We ran DFT (r2SCAN) on an In atom (bonded to 5 O; 3.89 Å from the defect) at an O vacancy holding one H (charge -1; as H on metal; the missing O was bonded to 1 In and 3 Zn; nearest metals Zn at 1.7 Å, In at 2.0 Å, Zn at 2.3 Å, Zn at 3.1 Å and Zn at 3.2 Å) in a-InGaZnO₄ (low density, 4.75 g/cc) (remark: not checked against measurements; a learned potential made the glass; it may ionize in a larger cell; metals trap two of the electrons, and in HSE06 such forms are almost never as stable as charge +1; without the cell's charged background, about 0.2 eV higher per unit of positive charge; with the core hole its sign may differ) and found that its initial-state contribution to the In 1s binding energy shift from the average over In atoms in the defect-free film is 0.32 eV and its initial-state indium 1s core-electron binding energy minus that of the same atom without the defect is 0.17 eV. When an In atom (bonded to 4 O; 3.50 Å from the defect) at interstitial H (charge -1; as H on metal; nearest metals In at 1.9 Å, In at 1.9 Å, In at 2.9 Å, Zn at 3.3 Å and Ga at 3.4 Å) in amorphous In-Ga-Zn oxide (In:Ga:Zn = 2:1:1) is calculated with DFT (r2SCAN) (remark: not checked against measurements; a learned potential made the glass; usually not the lowest form at this charge; without the cell's charged background, about 0.2 eV higher per unit of positive charge; with the core hole its sign may differ), the initial-state contribution to the In 1s binding energy shift from the average over In atoms in the defect-free film is 0.27 eV and the initial-state indium 1s core-electron binding energy minus that of the same atom without the defect is 0.06 eV.